With r2SCAN+rVV10, we obtain for Ba2USbSe6 [P21/c, No. 14] a ΔE_hull of 20 meV/atom, a cohesive energy of the solid of 4.48 eV atom⁻¹, a crystallographic density Dx of 6.04 g/cm³ and a ΔHf (incl. SOC) of -1.539 eV atom⁻¹.